First-principles data

## Ba2MgCrO6 in Fm-3m
OFR2 results
remark: doubtful: it includes the strain energy of another functional's geometry
formation energy: -2.5 eV per atom

## Ba3Sr3S2Se4 in C2
r2SCAN+D3(BJ)+SOC results
formation energy: -2.4 eV per atom

## Zn2Hg4Se5Te in P3m1
PET-OMAD-S (machine-learned potential) results
formation energy: -0.3 eV per atom

## Li2HgSiSe4 in I-42m
PBEsol+D3(BJ) results
formation energy: -0.7 eV per atom

## SnSi4Ge5 in Imm2
DFT-HSE06 results
formation energy: 0.0 eV per atom

## SrCaO2 in P4/nmm, m/n superlattice, m = 2, n = 2
revTPSS results
formation energy: -2.9 eV per atom

## In3AlPAs3 in Cm
DFT-r2SCAN results
formation energy: -0.4 eV per atom

## Sn4PbGeSi2 in I-4
DFT (LDA) results
formation energy: 0.1 eV per atom

## W3Si2 in P4/mbm
DFT-HSE06 results
formation energy: 0.0 eV per atom

## Ti3Ir2PtAl3 in P-62m
DFT-PBEsol results
formation energy: -0.9 eV per atom

## HfTeH2 in R-3m
r2SCAN+D3(BJ) results
formation energy: -0.6 eV per atom

## HfZr2MoN4 in Pmmm
DFT-HSE06 results
remark: doubtful: it includes the strain energy of another functional's geometry
formation energy: -1.4 eV per atom

## LuSbO4 in P2/c
DFT (LDA) results
remark: doubtful: it includes the strain energy of another functional's geometry
formation energy: -2.7 eV per atom

## InGa3Sb2As2 in R3m
PET-OMAD-S (machine-learned potential) results
formation energy: -0.2 eV per atom

## NbRuRhGa in F-43m
DFT-HSE06 results
formation energy: -0.7 eV per atom

## TiRhZn in P4mm
PET-OMat-S (machine-learned potential) results
formation energy: -0.5 eV per atom